Simulation summary

| compound | space group | theory | excess of the least direct gap over the band gap by DD-r2SCANH [eV] |
|---|---|---|---|
| rhombohedral CaY2Te4 | R-3m, no. 166 | DD-r2SCANH with spin-orbit coupling | 0.77 |
| rock-salt CdS | Fm-3m | DD-r2SCANH with spin-orbit coupling | 1.69 |
| tetragonal BaZrSeS2 | P4/mbm, no. 127 | DD-r2SCANH with spin-orbit coupling | 0.06 |
| rhombohedral BaSrO2 | R-3m, no. 166 | DD-r2SCANH with spin-orbit coupling | 0.00 |